First-principles data

Task: estimate the HSE06 result for a pair made of the hydrogen interstitial and magnesium replacing hafnium (H(i)–Mg(Hf)) in monoclinic HfO2 (defect charge 0, electron spin 1/2, point symmetry ~C1) (remark: this charge is never the stable one).
Answer: net unpaired spin on all hydrogen atoms combined 0.00 electrons, net unpaired spin on all hafnium atoms combined -0.03 electrons, net unpaired spin on all magnesium atoms combined 0.00 electrons and net unpaired spin on all oxygen atoms combined 1.03 electrons

Q: What does HSE06 give for a pair made of the hydrogen interstitial and the hydrogen interstitial (H(i)–H(i)) in β-Si3N4 (-1 charge state, S = 1/2, symmetry close to Cs) (remark: this charge is never the stable one)?
A: The net unpaired spin on all hydrogen atoms combined is 0.00 electrons, the net unpaired spin on all nitrogen atoms combined is 0.36 electrons and the net unpaired spin on all silicon atoms combined is 0.64 electrons.